First-principles data

When neutral antisite Ca on the Bi sublattice (CaBi) in tetragonal BiCaIn2 (space group P4/mmm) (supercell size: 32 atoms, reference: pure elements) is calculated with PBEsol, the defect formation energy is 0.20 eV.

When a neutral Mg vacancy (site 3 of 3) in Mg5In4Ga (space group P4/mmm) (40-atom cell, from the pure elements) is calculated with PBEsol, the defect formation energy is 0.71 eV.

When neutral interstitial O (O_i) in tetragonal Ni14TaZn (space group P4/mmm) (supercell size: 32 atoms, reference: pure elements) is calculated with PBEsol, the defect formation energy is -0.02 eV.

We ran r2SCAN+D3(BJ)+SOC on neutral antisite In on the As sublattice (InAs) (site 5 of 5) in trigonal As5In6N (space group P3m1) (supercell size: 36 atoms, reference: pure elements) (remark: doubtful: it includes the strain energy of another functional's geometry) and found that its defect formation energy is 2.27 eV.

When neutral antisite Se on the S sublattice (SeS) (site 2 of 3) in monoclinic Pb7S3Se4 (space group Cm) (supercell size: 42 atoms, reference: pure elements) is calculated with SCAN+rVV10 (remark: doubtful: it includes the strain energy of another functional's geometry), the defect formation energy is 0.09 eV.

We ran r2SCAN on neutral antisite Ti on the Zn sublattice (TiZn) in tetragonal NiPtTiZn (space group I-4m2) (supercell size: 32 atoms, reference: pure elements) and found that its defect formation energy is 0.47 eV.

When neutral antisite Ca on the Pt sublattice (CaPt) in tetragonal Ca2P3Pd2Pt2 (space group I-4m2) (supercell size: 36 atoms, reference: pure elements) is calculated with PBEsol (remark: doubtful: it relaxed to a cell whose proportions differ from the given one's by over 8%), the defect formation energy is 1.05 eV.

We ran r2SCAN+D3(BJ)-ATM on a neutral Sb-site vacancy (VSb) in triclinic CuS2Sb (space group P-1) (supercell size: 32 atoms, reference: pure elements) and found that its defect formation energy is 1.49 eV.

When a neutral B vacancy (5-fold site) in CsB3H8 (space group Cmcm) (72-atom cell, from the pure elements) is calculated with PBEsol (remark: doubtful: a label or description may not fit the structure that was computed), the defect formation energy is 2.37 eV.

When neutral antisite Ga on the La sublattice (GaLa) in tetragonal Ga2LaSc2 (space group I4/mmm) (supercell size: 25 atoms, reference: pure elements) is calculated with r2SCAN+rVV10+SOC (remark: doubtful: it includes the strain energy of another functional's geometry), the defect formation energy is 3.64 eV.

When a neutral H interstitial in Zr5Ge4 (space group P63/mcm) (36-atom cell, Zr-rich) is calculated with optPBE-vdW (remark: doubtful: it includes the strain energy of another functional's geometry), the defect formation energy is 0.07 eV.

We ran r2SCAN+rVV10 on a neutral O vacancy in Ta2VO6 (space group P-31m) (27-atom cell, from the pure elements) (remark: doubtful: it includes the strain energy of another functional's geometry) and found that its defect formation energy is 6.65 eV.

We ran HSE06 on neutral interstitial Cu (Cu_i) in orthorhombic As3Ba2Ta (space group Cmcm) (supercell size: 24 atoms, reference: pure elements) (remark: doubtful: it includes the strain energy of another functional's geometry) and found that its defect formation energy is 1.09 eV.

We ran vdW-DF3-opt1 on neutral interstitial Cu (Cu_i) in rhombohedral CdPb2Se4Sn (space group R-3m) (supercell size: 32 atoms, reference: pure elements) (remark: doubtful: it includes the strain energy of another functional's geometry) and found that its defect formation energy is 0.87 eV.

We ran LDA on a neutral Sn-site vacancy (VSn) (site 1 of 2) in monoclinic AgSb3Sn2 (space group Cc) (supercell size: 36 atoms, reference: pure elements) (remark: doubtful: it includes the strain energy of another functional's geometry) and found that its defect formation energy is 1.34 eV.

When a neutral Ti-site vacancy (v_Ti) (site 3 of 4) in orthorhombic Si8TaTi4V3 (space group Pmm2) (supercell size: 32 atoms, reference: pure elements) is calculated with rev-vdW-DF2 (remark: doubtful: it includes the strain energy of another functional's geometry), the defect formation energy is 1.87 eV.

When a neutral N vacancy (site 6 of 8) in YSc6InN8 (space group R3m) (48-atom cell, from the pure elements) is calculated with BEEF-vdW (remark: doubtful: it includes the strain energy of another functional's geometry), the defect formation energy is 1.55 eV.

When a neutral Zn vacancy (5-fold site) in Sr2Pd4Zn3Al (space group P-4m2) (30-atom cell, from the pure elements) is calculated with PET-OMat-S (machine-learned potential), the defect formation energy is 1.22 eV.

When a neutral vanadium-site vacancy (v_V) (6-fold site) in hexagonal TaV2 (space group P63/mmc) (Ta-rich environment, 36 atoms per supercell) is calculated with PET-MAD-S 1.6 (machine-learned potential), the defect formation energy is 2.37 eV.

We ran AM05 on a neutral La vacancy in BaLaAl2O6 (space group Fm-3m) (40-atom cell, from the pure elements) (remark: doubtful: it includes the strain energy of another functional's geometry) and found that its defect formation energy is 12.12 eV.

When a neutral Te-on-Mg antisite in MgGa2Te4 (space group R-3m) (28-atom cell, from the pure elements) is calculated with LDA (remark: doubtful: it includes the strain energy of another functional's geometry), the defect formation energy is 2.56 eV.

We ran HSE06 on a neutral Te-site vacancy (VTe) (site 1 of 8) in monoclinic Cd5Hg2MgTe8 (space group Pm) (supercell size: 32 atoms, reference: pure elements) (remark: doubtful: it includes the strain energy of another functional's geometry) and found that its defect formation energy is 0.03 eV.

We ran HSE06 on a neutral As-site vacancy (VAs) in monoclinic AsBiSc4Se2 (space group P2/m) (supercell size: 32 atoms, reference: pure elements) (remark: doubtful: it includes the strain energy of another functional's geometry) and found that its defect formation energy is 4.08 eV.

When a neutral Pb interstitial (Pb_i) in orthorhombic HgPbTe4Zn2 (space group Pmm2) (supercell size: 32 atoms, reference: pure elements) is calculated with HSE06, the defect formation energy is 1.50 eV.

When a neutral S-site vacancy (VS) in orthorhombic MoSSe (space group Pmma) (supercell size: 24 atoms, reference: pure elements) is calculated with HSE06+D3(BJ) (remark: doubtful: it includes the strain energy of another functional's geometry), the defect formation energy is 3.92 eV.

When neutral antisite Pd on the Nb sublattice (PdNb) (site 1 of 2) in orthorhombic Nb3PdTi4 (space group Pmmm) (supercell size: 32 atoms, reference: pure elements) is calculated with PET-MAD-S 1.6 (machine-learned potential), the defect formation energy is -1.31 eV.

When a neutral S-site vacancy (VS) (next to 1 Cd and 3 Zn) in rhombohedral CdS3Zn2 (space group R3m) (supercell size: 24 atoms, reference: pure elements) is calculated with MACE-MPA-0 (machine-learned potential), the defect formation energy is 3.33 eV.

We ran r2SCAN on a neutral Zn interstitial (Zn_i) in rhombohedral O3SnZn (space group R32) (supercell size: 40 atoms, reference: pure elements) (remark: doubtful) and found that its defect formation energy is 3.41 eV.

When neutral antisite Bi on the Te sublattice (BiTe) (site 4 of 4) in monoclinic BiTe2 (space group C2/m) (Te-rich environment, 36 atoms per supercell) is calculated with MACE-MPA-0+D3(BJ) (machine-learned potential), the defect formation energy is 0.75 eV.

We ran MACE-MPA-0 (machine-learned potential) on neutral antisite Co on the Al sublattice (CoAl) in cubic AlCoFeNi (space group F-43m) (supercell size: 32 atoms, reference: pure elements) and found that its defect formation energy is 1.55 eV.

When neutral antisite Y on the Cu sublattice (YCu) in rhombohedral CuRu3Y2 (space group R-3m) (supercell size: 24 atoms, reference: pure elements) is calculated with r2SCAN-L (remark: doubtful: it includes the strain energy of another functional's geometry), the defect formation energy is 2.09 eV.

We ran r2SCAN on a neutral B interstitial in CaY2SnN (space group P4/mmm) (30-atom cell, from the pure elements) and found that its defect formation energy is 1.15 eV.